Simulation summary

TASK gives zinc substituting for hafnium near the interface of amorphous HfO2 on amorphous InGaZn4O7 (1.7 Å into the amorphous HfO2 from interface 1, at a site bonded to 7 O) (remark: one site in one model; shallow levels aren't counted; includes a wider rearrangement of the stack) a lowest-formation-energy charge state with the Fermi level at the valence band edge of amorphous InGaZn4O7 of -1 e and a thermodynamically stable charge state for E_F at the a-InGaZn4O7 CBM of -2 e.